DFT results

Task: estimate the r2SCAN result for a neutral Ni vacancy in La2Ni2In [P4/mbm] (30-atom cell).
Answer: DOS within ~0.4 eV of EF 0.726 states/eV per atom